{"formula": "Ti2N", "sg": "P42/mnm", "case": "interstitial C, C takes a site of N and pushes that atom out, under 1 bar each of CH4 and H2, if no compound forms", "xc": "r2SCAN+rVV10 on rescaled r2SCAN geometries", "remark": "not checked against measurements; the lowest interstitial has a host atom off its site, which may take a high barrier to reach; in the undisturbed crystal it would dissolve less, bind to vacancies much more strongly and perhaps move faster; beyond the dilute limit, so only a formal value", "log10 of the solubility in C atoms per host atom (100 °C)": 2.5, "log10 of the solubility in C atoms per host atom (400 °C)": 3.9, "log10 of the solubility in C atoms per host atom (800 °C)": 4.9}
{"formula": "gas-phase dissociative electron attachment e⁻ + GaCpCl2 → GaCl2 + Cp⁻", "xc": "ωB97M-V//ωB97X-D3(BJ)", "remark": "not checked against measurements", "thermochemical threshold energy at 0 K [eV]": 0.80}